Calculated properties

HSE06 + SOC predicts that electrons as charge carriers in Zn8Se7S (F-43m, No. 216) has a S (300 K, doping 1e+18 cm⁻³) of -249 μV/K, a S (300 K, doping 1e+19 cm⁻³) of -90 μV/K and a S (300 K, doping 1e+20 cm⁻³) of -24 μV/K.